{"compound": "cubic Li3NbS4", "space_group": "P-43m", "system": "fixed Li3CrS4 cell", "method": "r²SCAN", "ν_H": 0.305, "longitudinal wave speed c_L in a polycrystal [km s⁻¹]": 3.561, "transverse wave speed c_T in a polycrystalline solid [km s⁻¹]": 1.885, "elastic Debye temperature θ_D [K]": 212.8}